Crystal	Symmetry	System	Method	G0W0 electron density-of-states effective mass [m₀]
InSiTe₃	P3̄1m	start: r²SCAN, carriers: electrons	G₀W₀@r2SCAN, with spin-orbit coupling where it matters, at 300 K	0.95